DFT results

r2SCAN+U predicts that CsMn2V2O7Cl(0 1 0) surface (No. 28) (half a plane of Mn2Cl2 termination above Cs) has a displacement of surface manganese atoms away from the middle of the slab of -0.54 Å and a displacement of surface chlorine atoms away from the middle of the slab of 1.08 Å. r2SCAN+U predicts that neutral v(S) in Y2Co(SO4)2(TeO3)2 (No. 2) (S-rich) has an energy of formation of 8.82 eV. r2SCAN with HSE06 band edges gives Al(Si) in CaMgSi2O6 (No. 15) (in the growth that favours it most) a formation energy (charge +1, Fermi level at VBM) of 2.25 eV, a formation energy (charge 0, Fermi level at VBM) of 2.39 eV and a formation energy (charge -1, Fermi level at VBM) of 4.07 eV. r2SCAN+U gives Y2VO5(2 0 -1) surface (No. 15) (O termination above O) a local moment on the vanadium atoms nearest the surface of 0.69 μB.